{"formula": "V_O+H complex in a-GaZnO with Ga:Zn = 2:1", "case": "H attached to both Zn (1.69 Å) and Ga (1.75 Å), 2.48 Å from the closest O, charge state q = -1", "xc": "DFT-r2SCAN", "remark": "a learned potential made the glass; this method's wavenumbers just missed their lab check", "highest harmonic wavenumber of H [cm-1]": 1558, "Bader charge of H [e]": -0.49}
{"formula": "a-Ga-Zn-O (Ga:Zn = 1:2) containing an H_i defect", "case": "H attached to both Zn (1.66 Å) and Ga (1.72 Å), 2.53 Å from the closest O, charge state q = -1", "xc": "DFT-r2SCAN", "remark": "a learned potential made the glass; this method's wavenumbers just missed their lab check", "highest harmonic wavenumber of H [cm-1]": 1699, "Bader charge of H [e]": -0.47}
{"formula": "H_i defect in amorphous In-Ga-Zn oxide, cation ratio In:Ga:Zn = 4:2:3", "case": "defect of charge -1, H–In/Ga/Ga bond distances 1.88/1.97/2.06 Å, distance from H to the closest O atom 2.43 Å", "xc": "DFT-r2SCAN", "remark": "a learned potential made the glass; this method's wavenumbers just missed their lab check", "highest harmonic wavenumber of H [cm-1]": 1307, "Bader charge of H [e]": -0.48}
{"formula": "one H substituting for O in amorphous InGaZnO4", "case": "H attached to Ga at a distance of 1.56 Å, q = -1, no O closer to H than the one at 2.81 Å", "xc": "DFT-r2SCAN", "remark": "a learned potential made the glass; this method's wavenumbers just missed their lab check", "highest harmonic wavenumber of H [cm-1]": 1889, "Bader charge of H [e]": -0.40}